LiBa3Ti5Ta3O21 (Cmc21), element: Ti | r2SCAN, harmonic | single-axis r.m.s. atomic displacement √⟨u²⟩ of Ti at T = 298 K (r2SCAN meta-GGA): 0.07 Å
Sc5Ti3N8 (R-3m), element: Ti | r2SCAN, harmonic | single-axis r.m.s. atomic displacement √⟨u²⟩ of Ti at T = 298 K (r2SCAN meta-GGA): 0.059 Å